DFT results

Compound	Symmetry	Theory	Result
KAg2Se2O6	P-1	r2SCAN shifted to the HSE06 gap	n (λ = 589 nm, E at 46° to c) 1.46; refractive index at 589 nm in a direction 5° from the a axis 1.78; n (λ = 589 nm, E at 38° to b) 2.50
Al17Au3La5	I4mm	DFT (r2SCAN)	real part of the dielectric function at 633 nm -3.4; imaginary part of the dielectric function at 633 nm 26
Tl2MgSe2O6	R-3m	r2SCAN shifted to the HSE06 gap	long-wavelength refractive index 2.09; electronic part of the relative permittivity (εel) 4.36; optical constant n at 589 nm 2.16; Δn (long-wavelength limit) 0.059; birefringence Δn at 589 nm 0.054; νd 21
YTl3Se3	P2_1/m	r2SCAN+rVV10	Bader volume averaged over Tl sites 35.1 Å^3; Bader volume averaged over Y sites 15.2 Å^3; Bader volume averaged over Se sites 32.5 Å^3
Cr2K3Cl9	P6_3/m	r2SCAN+U+rVV10	energy above hull (E_hull) 0.0 meV/atom; crystallographic density Dx 2.59 g/cm3
Co2RbCs3Br8	P-3m1	r2SCAN+U+rVV10	electron DOS mass mde 9.6 m_0; 300 K effective density of conduction-band states NC 7.4e+20 cm⁻³; gap to the next-higher conduction band in the same spin channel 0.00 eV; valence-band hole effective mass 39 m_0; valence-band density-of-states effective mass 18 m_0; effective valence band density of states (300 K) 2e+21 cm⁻³
InAu2MgBa	I-4m2	DFT (r2SCAN)	real part of the dielectric function at 633 nm -12; imaginary part of the dielectric function at 633 nm 10
ZrHfSi2	P2_1/m	DFT (r2SCAN)	DOS at EF with SOC 0.20 per eV per atom; atomization energy per atom with SOC 6.15 eV atom⁻¹
Au9Mg2	C2/m	DFT (r2SCAN)	Au 5d orbital occupancy per atom 9.8; barycentre of the filled part of the Au 5d band referenced to the Fermi energy -4.59 eV
Pb3Na6P4S16	R3m	DFT (r2SCAN)	minimum phosphorus–sulfur bond distance d_min 2.04 Å; minimum sodium–sulfur bond distance d_min 2.81 Å; minimum lead–sulfur bond distance d_min 2.83 Å
CrMn2SbN	P4/mmm	DFT (r2SCAN)	Drude plasma energy ħΩ_p 3.21 eV; root mean square (RMS) electron velocity on the Fermi surface 4.30 ×10⁵ m/s; electrical resistivity times electron MFP 21.9 ×10⁻¹⁶ Ω m²; minimum unscreened plasma frequency 1.24 eV; ωp,max 3.83 eV; electrical resistivity times electron mean free path (ρ·λ) for transport along the best axis 15.4 ×10⁻¹⁶ Ω m²
AgBe2Cl6	C2/c	hybrid DFT (HSE06)	calculated band gap in one spin channel 5.89 eV
In3MnO6	R-3	r2SCAN+U	effective valence band density of states (300 K) 3.1e+20 cm⁻³; energy separation to the next valence band of the same spin 0.00 eV; magnitude of the VBM offset between spin channels 1.89 eV
Pu2CeN4	Fd-3m	hybrid DFT (HSE06)	calculated bandgap 1.04 eV
Dy3NSe3	Pnma	DFT (r2SCAN)	electron effective mass 0.48 m_0
SrCaGe3	Cmcm	hybrid DFT (HSE06)	calculated bandgap 0.00 eV
TaTiN2	P4/mmm	DFT (r2SCAN)	volume 10.1 Å3/atom
U2O2Cl5	Cmmm	r2SCAN+U shifted to the HSE06 gap	long-wavelength refractive index 2.40; electronic part of the relative permittivity (εel) 5.74; optical constant n at 589 nm 1.35; Δn (long-wavelength limit) 1.204; birefringence Δn at 589 nm 1.921; photon energy at which the direct absorption coefficient reaches 1 μm⁻¹ 1.35 eV
SnGa2MgN4	I-42m	DFT (r2SCAN)	Bader volume averaged over Mg sites 5.1 Å^3; Bader volume averaged over Ga sites 9.7 Å^3; Bader volume averaged over Sn sites 13.9 Å^3; Bader volume averaged over N sites 15.5 Å^3
Ca3Ag3P	Cmcm	DFT (r2SCAN)	lightness in the CIE L*a*b* color space 77; CIELAB red-green coordinate a* 0.00; b* value 11; CIELAB chroma C* 11
Sn2B2O5	P1	DFT (r2SCAN)	minimum boron–oxygen bond distance d_min 1.37 Å; minimum tin–oxygen bond distance d_min 2.12 Å
Cs5AtBr4	Immm	r2SCAN+rVV10 shifted to the HSE06 gap	photon energy at which the direct absorption coefficient reaches 1 μm⁻¹ 4.71 eV; calculated E_onset − Eg 0.20 eV; photon energy at which the direct absorption coefficient reaches 10 μm⁻¹ 5.50 eV; coefficient of direct absorption for 589 nm light 0.00 per μm; theoretical maximum power conversion efficiency of a 0.5 μm thick solar cell from direct absorption 0.0 %
MnMg3Li2O6	C2/m	r2SCAN+U shifted to the HSE06 gap	long-wavelength refractive index 1.98; electronic part of the relative permittivity (εel) 3.93; optical constant n at 589 nm 2.05; Δn (long-wavelength limit) 0.065; birefringence Δn at 589 nm 0.077; νd 18
Sr3Mn4Ge4	I-43m	DFT (r2SCAN)	bulk elastic modulus 52 GPa